{"compound": "KAgZn2As2Se6", "space_group": "I222", "method": "r2SCAN", "calculated band-gap energy [eV]": 1.46}
{"compound": "BaPbTi2O6", "space_group": "Amm2", "method": "r2SCAN", "calculated band-gap energy [eV]": 2.77}
{"compound": "CaMg(TeO3)2", "space_group": "P21/c", "method": "DD-RSH-CAM with spin-orbit coupling", "calculated band-gap energy [eV]": 5.74}
{"compound": "La3MnON4", "space_group": "I4/mcm", "method": "HSE06", "calculated band-gap energy [eV]": 1.16}
{"compound": "ScZr2Ti3CuTe2", "space_group": "Amm2", "method": "r2SCAN+rVV10", "calculated band-gap energy [eV]": 0.00}
{"compound": "Ba3MgNb2O9", "space_group": "P-3m1", "method": "HSE06", "calculated band-gap energy [eV]": 4.27}
{"compound": "BeSiAs2", "space_group": "P-4m2", "method": "r2SCAN", "calculated band-gap energy [eV]": 0.97}
{"compound": "Fe5Co2", "space_group": "R-3m", "method": "r2SCAN", "calculated band-gap energy [eV]": 0.00}
{"compound": "Pt2OS", "space_group": "P-4m2", "method": "r2SCAN", "calculated band-gap energy [eV]": 0.38}
{"compound": "Sn4O7F", "space_group": "Imm2", "method": "r2SCAN", "calculated band-gap energy [eV]": 0.00}
{"compound": "CdGa2SnP4", "space_group": "I-4", "method": "HSE06+D3", "calculated band-gap energy [eV]": 1.66}
{"compound": "AgCl", "space_group": "P63/mmc", "observed": "AgCl (face-centred cubic, Fm-3m): band gap 3.3 eV", "method": "DD-r2SCANH with spin-orbit coupling", "calculated band-gap energy [eV]": 3.89}
{"compound": "NiPtO3", "space_group": "R3c", "method": "HSE06", "calculated band-gap energy [eV]": 2.62}
{"compound": "Cu4ZrSe4", "space_group": "P-43m", "method": "HSE06", "calculated band-gap energy [eV]": 2.53}
{"compound": "LiBiSiS4", "space_group": "P4/nbm", "method": "HSE06", "calculated band-gap energy [eV]": 1.95}
{"compound": "MgAl2Te4", "space_group": "R-3m", "method": "HSE06", "calculated band-gap energy [eV]": 1.43}
{"compound": "K2Na2BeP2", "space_group": "C2/m", "method": "r2SCAN", "calculated band-gap energy [eV]": 1.56}
{"compound": "CoAu2AlO4", "space_group": "R-3m", "method": "HSE06", "calculated band-gap energy [eV]": 1.71}
{"compound": "KLaSn2Te2O12", "space_group": "P312", "method": "HSE06", "calculated band-gap energy [eV]": 4.70}
{"compound": "FeZn3", "space_group": "R-3m", "method": "r2SCAN", "calculated band-gap energy [eV]": 0.00}
{"compound": "Sc3HgO", "space_group": "Pm-3m", "method": "r2SCAN", "calculated band-gap energy [eV]": 0.00}
{"compound": "BiSbTe4", "space_group": "P3m1", "method": "r2SCAN", "remark": "without spin-orbit coupling", "calculated band-gap energy [eV]": 0.52}
{"compound": "rock-salt CrN", "space_group": "Fm-3m", "method": "HSE06", "calculated band-gap energy [eV]": 1.47}
{"compound": "LiVCl6", "space_group": "R-3", "method": "DD-RSH-CAM", "calculated band-gap energy [eV]": 2.29}